Simulation summary

dissociation of adsorbed SiHCl3 into adsorbed SiHCl2 and Cl on Mo-covered, Si-terminated tetragonal MoSi2(112) (19.4 Mo nm⁻²), 1.24 nm² cell by harmonic transition-state theory on optB88-vdW//rev-vdW-DF2 (remark: the same calculation in rev-vdW-DF2 missed its lab check on clean surfaces' barriers; an adsorbed state may be short-lived; it may split as it lands; no saddle was found on the path; further bonds break past the saddle) -> log10 of the forward rate constant in s⁻¹ at 200 °C 9.8, log10 of the forward rate constant in s⁻¹ at 300 °C 10.4, log10 of the forward rate constant in s⁻¹ at 400 °C 10.9
single Pt adatom atop a coherently strained Cu monolayer on Pt(111) by GGA-PBEsol (remark: the same calculation in r2SCAN+rVV10 missed its lab check on metal adatoms; the added element's arrangement is assumed) -> Eb of the adatom relative to the free atom (negative = bound) -5.255 eV
single H trapped at an O vacancy in amorphous In–Si–O with an In:Si cation ratio of 14:1, mean over sites, Fermi level at the conduction band minimum, against ½O2 and ½H2 by HSE06 (relaxed in HSE06) (remark: a learned potential made the glass; not checked against measurements) -> formation energy of the defect in the +1 charge state 2.64 eV
a-Al2O3-coated a-InGaZnO4, Ga atom (bonded to 5 O at 1.86 to 2.00 Å; 2.7 Å from the defect's centre; 0.8 Å into the amorphous InGaZnO4 from the interface) at an O vacancy with added S (charge +6; 2.3 Å into the amorphous InGaZnO4 from the interface) in a stack by PBEsol ΔSCF on HSE06 geometries (remark: atoms' shifts narrowly missed their lab check; one small model of the interface; includes a wider rearrangement of the stack; an unsure alignment; atoms move off their sites; the passivant doesn't stay bonded at the defect) -> Ga 2p BE shift (reference: mean peak position inside the amorphous InGaZnO4, defect absent) 0.99 eV, initial-state Ga 2p CLS vs. the mean line of the defect-free a-InGaZnO4 interior 0.78 eV, core-hole screening part of the gallium 2p XPS peak shift from the mean position inside the defect-free amorphous InGaZnO4 layer 0.21 eV
α-aluminum oxide (R-3c, No. 167), Nb_Al defect, charge +1, spin 1/2, about C1 symmetry by r²SCAN on HSE06 geometries -> combined contribution of all aluminum atoms to the net spin magnetisation 0.02 electrons, combined contribution of all niobium atoms to the net spin magnetisation 0.76 electrons, combined contribution of all oxygen atoms to the net spin magnetisation 0.22 electrons
gallium nitride, Sc_Ga-V_Ga complex, charge -2, spin 1/2, about C1 symmetry, nucleus: Ga with 4 N at 1.95 Å, 3.49 Å from the atom with the most spin by HSE06 (remark: the isotropic part lacks core polarization) -> isotropic hyperfine parameter a(⁶⁹Ga) -7.35 MHz, dipolar hyperfine coupling T(⁶⁹Ga) (A∥ = A_iso + 2T) 0.47 MHz
gallium zinc oxide (amorphous, 2 Ga per 1 Zn), Ga atom (bonded to 4 O; 2.53 Å from the defect) at an O vacancy (charge +2; the missing O was bonded to 3 Ga; nearest metals Ga at 2.5 Å, Ga at 3.3 Å, Zn at 3.3 Å, Zn at 3.4 Å and Ga at 3.5 Å) by LAK on r²SCAN geometries (remark: such values missed their lab check; a learned potential made the glass; includes a lasting rearrangement of the glass) -> ⁷¹Ga C_Q 32.9 MHz
YAl3N4 (Cm, No. 8), Ce_Al defect, an ordered alloy, on the 2a site with 4 N neighbours at a mean 1.96 Å, with the pure elements as reservoirs by HSE06 (remark: a hybrid suits this metal reservoir poorly; not checked against measurements) -> formation energy ΔEf with the Fermi level at the center of the bandgap -0.30 eV, thermodynamically stable charge state at EF = E_VBM + Eg/2 0.00 e, defect formation energy of the +1 charge state for EF at the valence band edge -1.89 eV, defect formation energy of the 0 charge state for EF at the valence band edge -0.30 eV, defect formation energy of the -3 charge state for EF at the valence band edge 10.84 eV
bare In0.5Ga0.5As(110), etch step *Ga + *AsH2 + HBr(g) → *Ga-Br + AsH3(g) (HBr turning AsH2 into AsH3, with its Br going to Ga; once the site has reacted with 2 HBr), 1.46 nm² cell by rev-vdW-DF2//r²SCAN+rVV10 (remark: not checked against measurements; the alloy is an ordered stand-in) -> relative energy of the separated products (separated reactants = 0) -0.23 eV, E(adsorbed products) − E(separated reactants) -0.19 eV
N adsorbed on clean Si(100)-p(2×2) with tilted dimers, 10.2 atoms/nm², removal of one surface atom as Si(g), 1.18 nm² cell by RPBE//r²SCAN+rVV10 (remark: not checked against measurements; a rebuilt layer, which a real surface needn't reach; an upper bound) -> lowest-energy removal cost among the sites examined, any ligands taken off the surface 3.42 eV
surface reaction CH3CH2I_ads → CH2CH2I_ads + H_ads on Ru(0001) with 11.8 × 10¹⁴ cm⁻² of preadsorbed F, 1.02 nm² cell by rev-vdW-DF2 (remark: the barrier may be far too high, as the path may not begin at the reactant's lowest pose) -> C–H distance in the transition state, breaking bond 1.81 Å, TS imaginary mode frequency with a frozen slab (absolute value) 524 1/cm, q_Bader(ads) at the TS 0.41 e, ΔZPE‡ (forward) -0.14 eV
formation of NH2NH* and H* from N2H4* on the Ir(211) slab with Cp preadsorbed at a surface density of 1.6 nm⁻², 1.82 nm² cell by harmonic transition-state theory on r²SCAN+rVV10//rev-vdW-DF2 (remark: the same calculation in rev-vdW-DF2 missed its lab check on clean surfaces' barriers; any barrier to entering the layer is left out) -> log10 of the reactive uptake coefficient at 300 °C, excluding site blocking by the layer 0.0
4H-silicon carbide (P63mc, No. 186), P_Si-V_C complex, on the quasi-cubic site of C and the quasi-cubic site of Si, net spin 1 μB at charge +2 and 0 μB at charge +1, in a metastable form at charge +1 by HSE06 (remark: such energies were too low in their lab check) -> classical (Franck-Condon) emission energy for radiative electron capture at charge +2 1.74 eV, vertical photoionisation energy for electron release from charge state +1 2.65 eV, vertical transition energy for radiative hole capture, initial charge state +1 0.50 eV, vertical photoionisation energy for hole release from charge state +2 1.40 eV
interstitial hydrogen in amorphous indium gallium zinc oxide (In:Ga:Zn = 5:1:3), 168-atom sample no. 6, Fermi level at the conduction band minimum, against ½H2 by HSE06 (relaxed in HSE06) (remark: a learned potential made the glass; the activation energy is too high, to judge by measurements) -> E_f + Em (lowest formation energy, long-range migration barrier), q = +1 0.03 eV
the reaction H2* → 2 H* on Al/Ir-terminated IrAl(110) precovered with 2.9 N(CH3)2 per nm², 1.02 nm² cell by r²SCAN+rVV10//rev-vdW-DF2 (remark: the same calculation in rev-vdW-DF2 missed its lab check on clean surfaces' barriers; the saddle is mainly another motion than the bond's breaking; the clean surface's value is doubtful) -> ΔEa,app (covered − clean), with gas-phase reference states 0.09 eV
heavily doped GaSb (F-43m) with 3.12% substitution of Ga by Y ([Y] = 5.5×10²⁰ cm⁻³), periodic array of neutral dopants, at the undoped r2SCAN+rVV10 lattice, site symmetry 3m, no spin-orbit coupling by TASK on r²SCAN geometries (remark: the same calculation in HSE06 missed its lab check; another form is close in energy, and other methods may prefer it; other states lie between the host-like edges) -> calculated energy gap change due to doping, between the band edges of host character 0.013 eV
Li/P co-substituted AlN in the layered hexagonal phase, kept flat, with cation-site fractions of 16.7% and 16.7%, respectively, stress-free, one quasi-random Al32Li8P8N48 cell by r²SCAN+rVV10 (remark: not checked against measurements) -> ΔE relative to wurtzite 211.0 meV per formula unit
dissociation of adsorbed SiH3N(C(CH3)(NCH(CH3)2))(CH(CH3)2) into adsorbed iPr-amd and adsorbed SiH3 on Ni/Si-terminated NiSi(111), iPr-amd: N,N'-diisopropylacetamidinate by r²SCAN+rVV10//rev-vdW-DF2 (remark: the same calculation in rev-vdW-DF2 missed its lab check; a lower, chelated state may have been missed) -> forward activation barrier from the adsorbed reactant 0.79 eV
reactant complex (RC) of the protolysis Ga(CH3)F2(g) + HF(g) → GaF3(g) + CH4(g), singlet by ωB97X-D3(BJ) -> interatomic distance R(Ga-C) for the bond cleaved during the reaction 1.93 Å, bond order (Mayer) of the Ga–C bond broken on going from reactants to products 1.11, interatomic distance R(H-F) for the bond cleaved during the reaction 0.97 Å, bond order (Mayer) of the H–F bond broken on going from reactants to products 0.84, Ga–F distance (bond formed in the reaction) 2.21 Å, Ga–F Mayer BO (bond made in the reaction) 0.27
OH-terminated amorphous InGaZnO4 (6.9 OH nm⁻²), band of the O-H stretch of OH bonded to Ga (one mode per cell) at the reacting site after the step O-H* + O-ZnEt* → (O)2Zn* + C2H6 (earlier: ZnEt2 binds at O-H and loses Et as C2H6), 1.2 nm² cell by GGA-PBEsol (remark: such values missed their lab check in r2SCAN+rVV10; one small patch, and a learned potential made the glass; the product may have lower forms) -> harmonic frequency 3710 1/cm
the aqueous oxidation of the Ge-Ge bond of GeH3-GeH3 (a cluster model of germanium) by H2O2 with F⁻, 3 further explicit waters, etchant at 1 mol/L, its parts already together, one-step oxidation by r²SCAN-D4/SMD//B3LYP-D4 (remark: this method missed its lab check; the change with temperature is unreliable; ωB97M-V's barriers for Ge and SiGe are far above those from measured etch rates) -> decadic logarithm of the Eyring–Polanyi rate per bond in s⁻¹ at 80 °C with the pre-formed etchant complex at 1 mol dm⁻³ -7.1
hydroxylated monoclinic HfO2(-111) surface (2.3 terminal OH/nm², 2.3 bridging OH/nm²), Ga atom (in C2H6GaO; bonded to O and C, and to 2 O of the surface) of the adsorbed product of the step O-GaEt2* + H2O → O-GaEt(OH)* + C2H6 (earlier: GaEt3 binds at O-H and loses Et as C2H6), coverage 0.76 per nm² by r²SCAN+rVV10 (remark: the product may have lower forms) -> gallium–oxygen bond length 1.91 Å, gallium–carbon bond length 1.94 Å, shortest adsorbate–surface Ga–O distance 1.83 Å, longest Ga–O(surf) bond length 1.93 Å, z coordinate relative to the highest non-hydrogen atom of the slab without adsorbate 0.8 Å
a regular Si-Si bond near the interface of SiO2 on Si0.5Ge0.5(001) strained to Si, 1.6 Å into the Si0.5Ge0.5 from interface 1, total charge 0, reaction: Si-Si + HCl → Si-Cl + H-Si by HSE06 (remark: one path at one site in one model; more than one step, with one saddle converged; not checked against measurements) -> forward reaction barrier 1.44 eV, reverse barrier 0.91 eV
Si-N bond breaking by H2O (NH3-assisted, aqueous, Si3N4 cluster model Si(NH2)F2-NHSiH3), 3 further explicit waters, etchant at 1 mol/L, associative path by ωB97M-V/C-PCM//B3LYP-D4 (remark: this method missed its lab check; ωB97M-V's Si-N barriers are far below those from measured etch rates) -> overall free-energy barrier ΔG‡ (25 °C, largest climb from the reactants or any earlier minimum) 49.3 kJ mol⁻¹, log10 of the Eyring rate constant per bond (s⁻¹) at 25 °C and 1 M etchant 4.2
iridium monosilicide (Pnma, No. 62), unsupported (001) film with a thickness of 1.26 nm, made, 16 atomic layers, both faces Si-terminated and cut 0.89 Å above the next Ir layer, 300 K, current along [010] by PBEsol + non-self-consistent spin-orbit coupling on rescaled r²SCAN geometries (remark: not checked against measurements) -> ballistic Landauer conductance per width 10.8 G₀/nm, G_ballistic/A 0.667 ×10¹⁵ S/m², (G_bal/A)/(G_bal/A)_bulk 0.981, σ/σ_bulk (same constant τ) 0.770
indium zinc oxide (amorphous, 1 In per 1 Zn), O atom (bonded to 2 In and 2 Zn; 2.39 Å from the defect) at an O vacancy with one H 4.2 Å away (charge +1; as H on metal; the missing O was bonded to 3 In and 1 Zn; the metals nearest to the vacant site are In at 2.0 Å, In at 2.3 Å, In at 2.5 Å, Zn at 2.6 Å and Zn at 2.6 Å) by HSE06 on r²SCAN geometries (remark: such values missed their lab check; a learned potential made the glass) -> ¹⁷O QCC (C_Q) 1.17 MHz
magnesium aluminate spinel, Ti_Mg defect by DD-RSH-CAM (remark: a further charge may be stable; this method missed its lab check) -> most positive stable charge state 2 e, lowest value of q among the stable charge states 0.00 e
Ta2AlC (P63/mmc), Cd on Al's site by r²SCAN -> atomic magnetic moment of cadmium 0 μB, Ω_rel 4.8 Å³, minimum Cd-Ta distance 2.89 Å, minimum Cd-Al distance 3.07 Å
gaseous GeMe3I, name: iodotrimethylgermane by G0W0@ωB97X-D3(BJ)//ωB97X-D3(BJ) -> electron binding energy of occupied level 1, numbered downward from the highest with degenerate levels taken together 9.3 eV, electron binding energy of occupied level 2, numbered downward from the highest with degenerate levels taken together 10.6 eV, electron binding energy of occupied level 3, numbered downward from the highest with degenerate levels taken together 11.2 eV, electron binding energy of occupied level 4, numbered downward from the highest with degenerate levels taken together 14.2 eV, electron binding energy of occupied level 5, numbered downward from the highest with degenerate levels taken together 14.7 eV, electron binding energy of occupied level 6, numbered downward from the highest with degenerate levels taken together 16.3 eV
a free-standing (-111) film of 6 cation layers cut from monoclinic (P21/c) HfO2, with 2 H2O taken up on each face, doped with 1 Si for Hf per 44 Å² cell, dopants in the second cation layer by LDA on r²SCAN+rVV10 geometries (remark: the same calculation in r2SCAN+rVV10 missed its lab check) -> Si segregation energy relative to the slab centre (negative if favourable) -0.142 eV per Si
β-Si3N4(0001) functionalized with NH2 at 6.0/nm² and NH at 6.0/nm², band of the scissor of NH2 bonded to Si (one mode per cell) at the reacting site after the step N-HfCl3* + N2H4 → N-HfCl2(NHNH2)* + HCl (earlier: HfCl4 binds at N-H and loses Cl as HCl), 1.5 nm² cell by r²SCAN+rVV10 (remark: such values missed their lab check in r2SCAN+rVV10; the product may have lower forms) -> harmonic frequency 1575 1/cm, harmonic wavenumber after deuteration (H → D) 1183 1/cm
lanthanum-doped HfO2, monoclinic P21/c polymorph, 12.5% cation-site substitution, 3.12% of O sites vacant as compensation, clamped to the polar phase's (001) plane at +2% biaxial strain, in its own lowest orientation, one quasi-random Hf28La4O62 cell by r²SCAN+rVV10 -> mass per unit volume 9.495 g cm⁻³, ω_eff of the polar phonons 317 1/cm